Calculations on the (010) face of Ir₂CaB₂ (space group Fddd, orthorhombic) (6.9 Å thick) with HSE06 hybrid DFT yield a work function of 4.39 eV. With DFT (PBEsol), we obtain for Sc₅GeTe₄ (space group I4/m, tetragonal) a volume of 23.7 Å³/atom. Calculations on a neutral Pd antisite on the Ga site in GaPdNb₆ (space group Pm3̄, cubic) (32-site supercell) with HSEsol yield a density of states within about 0.4 eV of the Fermi level of 0.909 states/eV per atom. Calculations on Ga₄Se₃S (space group P6̄m2, hexagonal) with rVV10 yield a shear modulus (Hill average) of 18.51 GPa, a Young's modulus (Hill average) of 46.60 GPa, an elastic constant C11 of 90.45 GPa and an elastic constant C12 of 25.39 GPa. With DFT (PBEsol), we obtain for Hf3NbCN2 (space group Imm2) a volume of 13.0 Å³/atom. Calculations on substitutional Pt on the Zr site (3-fold site) in hexagonal ZrO (with 5.56% platinum) with r2SCAN+SOC yield a density of states within about 0.4 eV of the Fermi level of 0.163 states/eV per atom. Calculations on the (001) surface of Ni6Cu5Al (space group Immm) (10.7 Å film) with vdW-DF2 yield a density of states within about 0.2 eV of the Fermi level of 0.925 states/eV per atom. With HISS, we obtain for the (112̄0) face of CdBeSSe (space group P3m1, trigonal) (5.7 Å thick) an electron affinity of 3.18 eV.